We ran DFT-r2SCAN on GaAlS3 (space group C2/m) and found that its cell parameter a is 15.37 angstrom, its unit-cell edge length b is 3.616 angstrom, its unit-cell parameter c is 6.980 angstrom, its density ρ is 3.388 g/cc, its mean nearest-neighbour distance is 2.293 angstrom and its ∠(a, c) of the conventional cell is 102.8 degrees.

When the point defect V<sub>Te</sub><sup>0</sup> (site 1 of 6) in a sheet of Bi<sub>3</sub>SbTe<sub>6</sub> (simulation box of 20 atoms) is calculated with DFT-HSE06, the E<sub>vac</sub> − E<sub>VBM</sub> is 5.16 eV.

We ran SCAN on a (11-20)-oriented surface of ordered Sc<sub>0.5</sub>Ga<sub>0.5</sub>N (space group P3m1) (slab thickness = 5.1 Å) and found that its EA is 2.85 eV.

When a (10-10)-oriented surface of hexagonal close-packed Ir (slab thickness = 14.1 Å) is calculated with DFT-r2SCAN, the work function φ is 5.51 eV. In experiments on Ir (Fm-3m), the work function is 5.6 eV (approximate, effective work function of electrode).

When a (110)-oriented surface of Pd<sub>2</sub>Ni<sub>3</sub> (space group I4/mmm) (slab thickness = 3.8 Å) is calculated with DFT-PBE, the mean nearest-neighbour distance is 2.412 angstrom, the geometric slab thickness excluding atomic radii is 1.978 angstrom and the minimum nearest-neighbour distance is 2.332 angstrom.

We ran DFT-PBEsol on the point defect V<sub>Si</sub><sup>0</sup> (site 1 of 2) in ordered Ba<sub>0.75</sub>Sr<sub>0.25</sub>Si<sub>2</sub> (space group R32) (simulation box of 24 atoms) and found that its mean radial displacement of the defect's first coordination shell (positive outward) is 0.026 angstrom and its largest host-atom relaxation distance is 0.460 angstrom.

We ran DFT-PBE on a (100)-oriented surface of Na<sub>2</sub>LiTe<sub>3</sub> (space group Cmcm) (slab thickness = 14.1 Å) and found that its work function φ is 3.80 eV.

When a (11-20)-oriented surface of ordered PbS<sub>0.6</sub>Se<sub>0.2</sub>Te<sub>0.2</sub> (space group R3m) (slab thickness = 4.3 Å) is calculated with DFT-PBEsol, the surface energy is 0.26 J m-2.

We ran DFT (LDA) on the (001) surface of Pd4Se (space group P-421c) (5.6 Å film) and found that its work function φ is 5.19 eV.

When a (0001)-oriented surface of alpha-Al<sub>2</sub>O<sub>3</sub> (slab thickness = 6.5 Å) is calculated with DFT-PBE, the E<sub>vac</sub> − E<sub>VBM</sub> is 7.07 eV.

When a (11-20)-oriented surface of ordered MgS<sub>0.5</sub>Se<sub>0.5</sub> (space group R-3m) (slab thickness = 3.8 Å) is calculated with DFT-PBE, the EA is 3.41 eV.

We ran DFT-PBEsol on a (11-20)-oriented surface of RuRh (space group R-3m) (slab thickness = 4.0 Å) and found that its density of states within about 0.2 eV of the Fermi energy is 1.489 states/eV per atom.